Calculated properties

## Ca3Ni2Zn2Sb4 (P-3m1)
DFT (r2SCAN) results
Fermi-level density of states g(EF) in the presence of SOC: 0.42 per eV per atom

## PtCo₂ (No. 62)
DFT (r2SCAN) results
Fermi-level density of states g(EF) in the presence of SOC: 0.76 per eV per atom
cohesion energy calculated with SO coupling: 4.88 eV/atom